- vacancy-compensated Ca-doped Pca2₁ ZrO$_2$, Ca on 3.12% of cation sites and vacancies on 1.56% of O sites, (001) film at +3% biaxial strain, one quasi-random Zr31CaO63 cell, lowest unconstrained path found for polarization reversal in 32 formula units: DFT-PBEsol (remark: not checked against measurements; the path passes a structure below both polar states; its saddle is one of uniform reversal) transition-state energy for polarization switching, relative to the initial polar state 7.2 meV per formula unit
- polar Pca2₁ phase of HfO$_2$ with 6.25 cat.% Ti, (111) film at +2% biaxial strain, one quasi-random Hf30Ti2O64 cell, uniform polarization reversal with oxygen crossing the cation planes, through Pbcm: DFT-PBEsol (remark: not checked against measurements) transition-state energy for polarization switching, relative to the initial polar state 173.6 meV per formula unit, energy of the switched state relative to the initial state, with the dopant sites unchanged 3.7 meV per formula unit, c-axis spontaneous polarization, half the polarization change on switching 73.2 μC/cm2
- vacancy-compensated Sm-doped Pca2₁ HfO$_2$, Sm on 6.25% of cation sites and vacancies on 1.56% of O sites, stress-free, one quasi-random Hf30Sm2O63 cell, uniform polarization reversal with oxygen crossing the cation planes, through Pbcm: DFT-r2SCAN (remark: not checked against measurements) transition-state energy for polarization switching, relative to the initial polar state 168.8 meV per formula unit, energy of the switched state relative to the initial state, with the dopant sites unchanged 4.5 meV per formula unit, c-axis spontaneous polarization, half the polarization change on switching 68.2 μC/cm2
- polar orthorhombic (Pca21) HfO2 with Y on 6.25% of the cation sites, Si on 3.12% of the cation sites and compensating vacancies on 1.56% of the O sites, stress-free, one quasi-random Hf29Y2SiO63 cell, uniform polarization reversal through the tetragonal structure: DFT-PBEsol (remark: not checked against measurements) transition-state energy for polarization switching, relative to the initial polar state 55.3 meV per formula unit, energy of the switched state relative to the initial state, with the dopant sites unchanged 34.3 meV per formula unit, c-axis spontaneous polarization, half the polarization change on switching 46.2 μC/cm2
- vacancy-compensated Y-doped Pca2₁ HfO$_2$, Y on 6.25% of cation sites and vacancies on 1.56% of O sites, stress-free, one quasi-random Hf30Y2O63 cell, uniform polarization reversal with oxygen crossing the cation planes, through Pbcm: HSE06 on r2SCAN+rVV10 geometries (remark: not checked against measurements) transition-state energy for polarization switching, relative to the initial polar state 193.0 meV per formula unit
- w-AlN:In with In at 16.7% of cation sites, (0001) film at -1% biaxial strain, one quasi-random Al40In8N48 cell, lowest unconstrained path found for polarization reversal in 48 formula units: DFT (LDA) (remark: not checked against measurements) transition-state energy for polarization switching, relative to the initial polar state 103.7 meV per formula unit
- w-GaN:In with In at 16.7% of cation sites, stress-free, one quasi-random Ga40In8N48 cell, uniform polarization reversal through the layered hexagonal structure: DFT (LDA) (remark: not checked against measurements) transition-state energy for polarization switching, relative to the initial polar state 457.4 meV per formula unit, energy of the switched state relative to the initial state, with the dopant sites unchanged 0.1 meV per formula unit, c-axis spontaneous polarization, half the polarization change on switching 131.3 μC/cm2
- ZrO$_2$:Ge (polar orthorhombic, Pca2_1) with Ge on 3.12% of cation sites and 3.12% of O sites vacant, the vacancies uncompensated, stress-free, one quasi-random Zr31GeO62 cell, uniform polarization reversal with the polar and spacer layers swapping roles: HSE06 on r2SCAN+rVV10 geometries (remark: not checked against measurements) transition-state energy for polarization switching, relative to the initial polar state 33.5 meV per formula unit
- polar orthorhombic HfO$_2$ whose cation sites are 6.25% La and 6.25% Sc, with 3.12% of the O sites vacant to compensate, stress-free, one quasi-random Hf28La2Sc2O62 cell, lowest unconstrained path found for polarization reversal in 32 formula units: DFT (LDA) (remark: not checked against measurements) transition-state energy for polarization switching, relative to the initial polar state 38.9 meV per formula unit
- O-doped wurtzite AlN with O on 12.5% of anion sites and charge-compensating vacancies on 4.17% of cation sites, stress-free, Al46N42O6 cell, lowest unconstrained path found for polarization reversal in 48 formula units: DFT-r2SCAN (remark: not checked against measurements) transition-state energy for polarization switching, relative to the initial polar state 76.4 meV per formula unit
- polar orthorhombic (Pca21) ZrO2 with Mg on 3.12% of the cation sites and compensating vacancies on 1.56% of the O sites, (111) film at 0% biaxial strain, one quasi-random Zr31MgO63 cell, uniform polarization reversal through the tetragonal structure: DFT-PBEsol (remark: not checked against measurements) transition-state energy for polarization switching, relative to the initial polar state 30.5 meV per formula unit, energy of the switched state relative to the initial state, with the dopant sites unchanged 7.3 meV per formula unit, c-axis spontaneous polarization, half the polarization change on switching 49.9 μC/cm2
- polar Pca2₁ phase of Hf$_{0.5}$Zr$_{0.5}$O$_2$ with 12.5 cat.% Ce, stress-free, one quasi-random Hf14Zr14Ce4O64 cell, lowest unconstrained path found for polarization reversal in 32 formula units: DFT-PBEsol (remark: not checked against measurements; may be too low; the saddle is unconfirmed) transition-state energy for polarization switching, relative to the initial polar state 33.8 meV per formula unit
- polar Pca2₁ phase of Hf$_{0.5}$Zr$_{0.5}$O$_2$ with 6.25 cat.% Ce, (111) film at -3% biaxial strain, one quasi-random Hf15Zr15Ce2O64 cell, lowest unconstrained path found for polarization reversal in 32 formula units: DFT-PBEsol (remark: not checked against measurements; the path passes a structure below both polar states) transition-state energy for polarization switching, relative to the initial polar state 7.2 meV per formula unit
- polar Pca2₁ HfO$_2$ with cation-site fractions of 6.25% La and 6.25% Ta, stress-free, one quasi-random Hf28La2Ta2O64 cell, uniform polarization reversal with the polar and spacer layers swapping roles: DFT-r2SCAN (remark: not checked against measurements; another path to the same state is lower) transition-state energy for polarization switching, relative to the initial polar state 42.2 meV per formula unit
- polar Pca2₁ phase of ZrO$_2$ with 6.25 cat.% Ge, (001) film at -1% biaxial strain, one quasi-random Zr30Ge2O64 cell, lowest unconstrained path found for polarization reversal in 32 formula units: DFT-PBEsol (remark: not checked against measurements; the path passes a structure below both polar states) transition-state energy for polarization switching, relative to the initial polar state 9.1 meV per formula unit
- polar orthorhombic (Pca21) Hf0.5Zr0.5O2 with Lu on 12.5% of the cation sites and Ta on 12.5% of the cation sites, stress-free, one quasi-random Hf12Zr12Lu4Ta4O64 cell, uniform polarization reversal through the tetragonal structure: DFT-PBEsol (remark: not checked against measurements) transition-state energy for polarization switching, relative to the initial polar state 51.7 meV per formula unit, energy of the switched state relative to the initial state, with the dopant sites unchanged -2.1 meV per formula unit, c-axis spontaneous polarization, half the polarization change on switching 54.2 μC/cm2
- wurtzite Al0.67Sc0.33N with La on 2.08% of the cation sites, stress-free, one quasi-random Al31Sc16LaN48 cell, lowest unconstrained path found for polarization reversal in 48 formula units: DFT-PBEsol (remark: not checked against measurements) transition-state energy for polarization switching, relative to the initial polar state 69.4 meV per formula unit
- w-GaN:Sc with Sc at 16.7% of cation sites, (0001) film at -1% biaxial strain, one quasi-random Ga40Sc8N48 cell, uniform polarization reversal through the layered hexagonal structure: r2SCAN+rVV10 (remark: not checked against measurements) transition-state energy for polarization switching, relative to the initial polar state 506.9 meV per formula unit, energy of the switched state relative to the initial state, with the dopant sites unchanged 0.5 meV per formula unit
- polar orthorhombic (Pca21) HfO2 with Gd on 3.12% of the cation sites and Ta on 3.12% of the cation sites, stress-free, one quasi-random Hf30GdTaO64 cell, uniform polarization reversal with the polar and spacer layers swapping roles: DFT (LDA) (remark: not checked against measurements; another path to the same state is lower) transition-state energy for polarization switching, relative to the initial polar state 127.8 meV per formula unit
- wurtzite GaN with Y on 8.33% of the cation sites, stress-free, one quasi-random Ga44Y4N48 cell, uniform polarization reversal through the layered hexagonal structure: DFT (LDA) (remark: not checked against measurements) transition-state energy for polarization switching, relative to the initial polar state 406.8 meV per formula unit, energy of the switched state relative to the initial state, with the dopant sites unchanged 0.3 meV per formula unit
- w-Ga$_{0.75}$Sc$_{0.25}$N:In with In at 2.08% of cation sites, stress-free, one quasi-random Ga35Sc12InN48 cell, lowest unconstrained path found for polarization reversal in 48 formula units: DFT-PBEsol (remark: not checked against measurements) transition-state energy for polarization switching, relative to the initial polar state 88.5 meV per formula unit
- wurtzite AlN with Ca on 16.7% of the cation sites and Si on 16.7% of the cation sites, stress-free, one quasi-random Al32Ca8Si8N48 cell, uniform polarization reversal through the layered hexagonal structure: DFT-r2SCAN (remark: not checked against measurements) transition-state energy for polarization switching, relative to the initial polar state 330.4 meV per formula unit, energy of the switched state relative to the initial state, with the dopant sites unchanged -8.0 meV per formula unit, c-axis spontaneous polarization, half the polarization change on switching 127.2 μC/cm2
- wurtzite GaN alloyed with Ca and Zr at 16.7% and 16.7% of the cation sites, respectively, stress-free, one quasi-random Ga32Ca8Zr8N48 cell, lowest unconstrained path found for polarization reversal in 48 formula units: DFT-PBEsol (remark: not checked against measurements) transition-state energy for polarization switching, relative to the initial polar state 62.9 meV per formula unit
- polar orthorhombic (Pca21) ZrO2 with Ce on 12.5% of the cation sites, with the dopants filling adjacent cation planes in turn, normal to the polar phase's c axis, stress-free, Zr28Ce4O64 cell, uniform polarization reversal through the tetragonal structure: DFT-r2SCAN (remark: not checked against measurements) transition-state energy for polarization switching, relative to the initial polar state 17.0 meV per formula unit, energy of the switched state relative to the initial state, with the dopant sites unchanged 0.0 meV per formula unit, c-axis spontaneous polarization, half the polarization change on switching 44.7 μC/cm2